Computed values

Within DFT-LDA, ordered Ba0.5Sr0.5Mg2 (F-43m, no. 216) is found to have a heat of formation of -0.1 eV atom⁻¹. Within rVV10, Mo1 S6 V2 (R-3, no. 148) is found to have a ρ of 4.036 g/cm³, a mean nearest-neighbor separation of 2.383 Å, a cell length a of 5.603 Å, a unit-cell edge length c of 17.72 Å and a mean distance between the vanadium site and the 6 closest atoms of 2.378 Å. B3AlP3As (Pmm2) was studied in DFT (PBEsol), where its lowest optical phonon frequency at Γ (imaginary shown as negative) equals 96.20 cm-1. Ag3Sb (Pmmn) (+1.5% biaxial strain in the (010) plane) was studied in PET-OMat-S (machine-learned potential) (remark: without LO-TO splitting), where its highest optical phonon frequency at Γ equals 137 cm-1. Ag1 O2 Sr1 (P4/mmm, no. 123) (+1.6% uniaxial strain parallel to [001]) was studied in DFT (r2SCAN) (remark: without LO-TO splitting), where its highest optical phonon frequency at Γ equals 565 cm-1. Within rVV10, Bi1 In2 S2 Sb1 (Cm, no. 8) (-2% uniaxial strain parallel to [010]) is found to have a calculated direct gap Eg,dir of 0.540 eV. Within DFT-LDA, Mg2ZrAu4Ge (P4/mmm) is found to have a calculated bandgap of 0.0 eV. H4 Pd1 Sr1 (Immm, no. 71) (strained +4.5% in shear between [001] and [100]) was studied in vdW-DF2 (remark: without LO-TO splitting), where its highest optical phonon frequency at Γ equals 1832 cm-1.